First-principles data

gallium nitride GaN, pair made of an As substitutional on N and a Zn substitutional on Ga, charge 0, spin 1/2, about Cs symmetry, nucleus: Ga with 4 N at 1.93 to 1.95 Å, 5.0 Å from the atom with the most spin, mean of 2 alike / r2SCAN on HSE06 geometries (remark: the isotropic part lacks core polarization; in a test radical the isotropic part was over 25% off the all-electron value) / A_iso(⁶⁹Ga) 11.1 MHz / ⁶⁹Ga anisotropic hyperfine parameter b (A∥ = a + 2b) 2.23 MHz
beta-Ga2O3 [C2/m], C on O's site next to Mg on Ga's site, charge +2, spin 1/2, on the O site with 3 Ga at a mean 1.91 Å and the Ga site with 6 O at a mean 2.00 Å, about C1 symmetry, nucleus: Ga with 3 O at 1.81 to 1.86 Å and 1 C at 2.01 Å, 2.01 Å from the atom with the most spin / DD-PBE0 on HSE06 geometries (remark: the isotropic part lacks core polarization) / A_iso(⁶⁹Ga) 60.6 MHz / ⁶⁹Ga anisotropic hyperfine parameter b (A∥ = a + 2b) 15.4 MHz